Computed values

According to r²SCAN, Bi3SbS4O4 (space group Amm2) (remark: doubtful: the gap is so narrow that the bands may be inverted) has a hole mass (harmonic mean over directions) of 0.808 m_e.
At the rVV10 level, Al4TeS3 (space group Cm) (remark: doubtful) shows a mean electron effective mass of 0.60 electron masses.
At the r²SCAN level, Ta3AsP2 (space group P-6m2) shows a density of states within about 0.2 eV of the Fermi level of 0.149 states/eV per atom, a Drude plasma energy (mean over directions) of 2.083 eV, a Drude plasma energy (in the basal plane) of 1.903 eV, a Drude plasma energy (along c) of 2.403 eV, a resistivity times mean free path, ρλ (mean over directions) of 52.53 10⁻¹⁶ Ω m² and a resistivity times mean free path, ρλ (in the basal plane) of 62.38 10⁻¹⁶ Ω m².
According to GGA-PBEsol, Cu2ZnI3Cl (space group Cm) has a static dielectric constant of 7.2.
At the SevenNet-l3i5+D3(BJ) (machine-learned potential) level, LaYCu2O4 (space group P-3m1) (remark: without LO-TO splitting) shows a highest zone-center phonon frequency of 733 cm⁻¹.
At the LDA level, SnGe5Si2 (space group Amm2) shows a calculated band gap of 0.00 eV.
According to HISS, ZnTl2SnAs4 (space group I-42m) (cell parameters taken from ZnTl2SnP4) has a calculated smallest direct gap of 0.582 eV.
According to AM05, YInSbAsO8 (space group I-4m2) has a volume of 13.6 Å³ per atom.